Calculated properties

orthorhombic HfO2 (Pca21, orthorhombic), lutetium at the hafnium position (LuHf), charge +1, spin 1, about C1 symmetry, nucleus: O with 3 Hf at 2.05 to 2.29 Å, 2.36 Å from the atom with the most spin; r2SCAN on HSE06 geometries (remark: a lower, rearranged state exists; the electron may be partly the host's own); quadrupole coupling eQVzz/h of ¹⁷O -4.89 MHz; net spin on the atom (in its Voronoi cell) 0.306 electrons